First-principles data

At the DD-PBE0 on HSE06 geometries level, the (S<sub>N</sub>–Zr<sub>Al</sub>) defect complex in aluminum nitride (AlN) (charge 0, spin 1, about C3v symmetry, nucleus: Al with 4 N at 1.83 to 1.91 Å, 3.2 Å from the atom with the most spin, mean of 6 alike) (remark: the isotropic part lacks core polarization) shows a ²⁷Al Fermi contact coupling A<sub>iso</sub> of 3.34 MHz and a ²⁷Al anisotropic hyperfine constant b (A∥ = a + 2b) of -0.54 MHz. At the PBEsol on HSE06 geometries level, Mo<sub>Al</sub> in alpha-aluminum oxide (R-3c, No. 167) (charge -1, spin 1, about C3 symmetry, nucleus: Al with 6 O at 1.80 to 1.99 Å, 3.49 Å from the atom with the most spin, mean of 3 alike) (remark: the isotropic part lacks core polarization) shows a ²⁷Al Fermi contact coupling A<sub>iso</sub> of 11.0 MHz and a ²⁷Al anisotropic hyperfine constant b (A∥ = a + 2b) of 0.77 MHz.